We ran ωB97M-V//ωB97X-D3(BJ) on gas-phase ReO2⁺ production via e⁻ + ReO2(NH2) → ReO2⁺ + NH2 + 2e⁻ (remark: not checked against measurements; a ground state's spin is unsure) and found that its 0 K thermochemical limit for the reaction is 14.06 eV.
We ran B2GP-PLYP-D3(BJ)//ωB97X-D3(BJ) on the gas-phase dissociative electron attachment e⁻ + GaMe2(NMe2) → GaMe2 + NMe2⁻ (remark: not checked against measurements) and found that its 0 K thermochemical limit for the reaction is 3.02 eV.
When the gas-phase dissociative electron attachment e⁻ + TiCl2(NMe2)2 → TiCl2(NMe2) + NMe2⁻ is calculated with B2GP-PLYP-D3(BJ)//ωB97X-D3(BJ) (remark: not checked against measurements), the 0 K thermochemical limit for the reaction is 2.96 eV.
We ran B2GP-PLYP-D3(BJ)//ωB97X-D3(BJ) on ion-pair production in the gas phase (e + SnCl2 → SnCl⁺ + Cl⁻ + e) (remark: not checked against measurements) and found that its 0 K thermochemical limit for the reaction is 7.52 eV.
We ran CCSD(T)//ωB97X-D3(BJ) on the gas-phase dissociative electron attachment e⁻ + SnMe → Sn⁻ + CH3 (remark: not checked against measurements) and found that its 0 K thermochemical limit for the reaction is 0.98 eV.
When the gas-phase ion-pair formation e⁻ + VO(OiPr) → V(OiPr)⁺ + O⁻ + e⁻ is calculated with r2SCAN-D4//ωB97X-D3(BJ) (remark: not checked against measurements), the 0 K thermochemical limit for the reaction is 11.31 eV.
When the ionizing electron–La(NH2) collision yielding NH2⁺ + La + 2e in the gas phase is calculated with r2SCAN-D4//ωB97X-D3(BJ) (remark: not checked against measurements; an atom's spin-orbit lowering may be too small), the 0 K thermochemical limit for the reaction is 14.91 eV.
When the gas-phase dissociative ionization e⁻ + pyrazole → C3H3N2⁺ (SMILES C1=C[N]N=C1) + H + 2 e⁻ is calculated with ωB97M-V//ωB97X-D3(BJ), the 0 K thermochemical limit for the reaction is 14.13 eV.